LuAsO4 in I4_1/a, No. 88 was studied in DFT (r2SCAN), where its density ρ equals 7.76 g/cm³, its energy relative to the most stable decomposition products equals 8 meV per atom and its energy of cohesion equals 5.67 eV atom⁻¹.
HfP in Fm-3m, No. 225 was studied in DFT (r2SCAN), where its cell volume per atom equals 17.8 Å³/atom.
LiSc2O3 in I41/amd was studied in r2SCAN, for the best-conducting or the mean polarisation, where its lowest plasmon energy for the most conductive or the average polarisation equals 2.52 eV.
Y2GeTe7 in Cmm2, No. 35 was studied in r2SCAN+D4, where its density ρ equals 6.34 g/cm³, its energy relative to the most stable decomposition products equals 45 meV per atom and its total DOS at the Fermi energy equals 0.27 per eV per atom.
PaPtSn in F-43m, No. 216 was studied in DFT (PBEsol), where its cell volume per atom equals 24.0 Å³/atom.
RbLiO in P2_1/m, No. 11 was studied in r2SCAN+rVV10, where its calculated E_gap equals 2.74 eV.
Within DFT (r2SCAN), CaTi3N4 in R-3m, No. 166 is found to have a compression modulus of 239 GPa.
Ag2HgGa2Te5 in Cm, No. 8 was studied in HSE06+D3, where its magnetic moment equals 0.00 Bohr magnetons per atom.
LaTi2O5F in Cm was studied in DFT (PBEsol), where its calculated E_gap equals 3.15 eV.
Within DFT (r2SCAN), LiBi2SbO6 in P2_1/c, No. 14 is found to have an ε_∞ (r2SCAN) of 5.38.
NaAs in P2_12_12_1, No. 19 was studied in hybrid DFT (HSE06), where its calculated E_gap equals 1.14 eV.
CdThSe3 in Cmcm, No. 63 was studied in hybrid DFT (HSE06), where its calculated minimum direct band gap equals 1.64 eV.